Calculated properties

Y4NiTe2Se (P2/m) | r2SCAN+rVV10 | elastic constant (C46): 13.3 GPa
C7H8AuBrN2 (P-1) | r2SCAN+rVV10 | field gradient Vzz (Br): 31.1 ×10²¹ V/m² | field gradient's asymmetry (Br): 0.05 | quadrupole coupling size (Br): 232 MHz | highest NQR line (Br): 116 MHz
Pd8SbTe2 (C2/m) | r²SCAN | mean Bader basin volume (Pd): 16.8 Å³ | mean Bader basin volume (Sb): 17.4 Å³ | mean Bader basin volume (Te): 19.5 Å³
VTiB2 (Amm2) | r²SCAN | mean interband ε2 from 800 to 2500 nm: 20
PdPt4Sb (P-1), 121Sb Mössbauer spectrum | r²SCAN | isomer shift against InSb (Sb): 1.42 mm/s | quadrupole coupling (Sb): 4.27 mm/s | field gradient Vzz (Sb): -9.75 ×10²¹ V/m² | field gradient's asymmetry (Sb): 0.49
stronalsite (Al4SrNa2Si4O16) | r2SCAN shifted to the HSE06 gap | refractive index at long wavelengths: 1.55 | electronic permittivity: 2.39 | refractive index at 589 nm: 1.56 | birefringence at long wavelengths: 0.005 | birefringence at 589 nm: 0.005 | Abbe number: 76; vs lab value: refractive index 1.563 (stronalsite, at 589 nm, least principal value)
V3O2F5 (Immm) | r2SCAN+U | volume: 16 Å³/atom
CrMn3Li3O8 (C2/m) | r2SCAN+U | electron density of states mass: 5.4 m_e | effective density of conduction states at 300 K: 3.2e+20 per cm³ | distance to the next conduction band of its spin: 0.45 eV | hole mass: 6.8 m_e | hole density of states mass: 13 m_e | effective density of valence states at 300 K: 1.2e+21 per cm³
SnGaIn2Ca (Cmcm) | r²SCAN | absorption of a small sphere in water (400 to 700 nm): 8.7 μm²/μm³ | absorption of a small sphere in water (700 to 1350 nm): 1.8 μm²/μm³
WTlRbBr6 (P-31c) | r2SCAN+U+rVV10 | field gradient Vzz (W): 28.6 ×10²¹ V/m² | field gradient's asymmetry (W): 0.00 | field gradient Vzz (Br): 26.8 ×10²¹ V/m² | field gradient's asymmetry (Br): 0.36 | quadrupole coupling size (Br): 200 MHz | highest NQR line (Br): 102 MHz
ZnTlKI4 (P2_1/m) | r2SCAN+rVV10 | field gradient Vzz (Zn): 0.84 ×10²¹ V/m² | field gradient's asymmetry (Zn): 0.55 | quadrupole coupling size (Zn): 2.48 MHz | highest NQR line (Zn): 0.706 MHz
SnCoZnO4 (Imma) | r2SCAN+U | elastic constant (C11): 231 GPa | elastic constant (C12): 94.0 GPa | elastic constant (C13): 128 GPa | elastic constant (C22): 315 GPa | elastic constant (C23): 133 GPa | elastic constant (C33): 224 GPa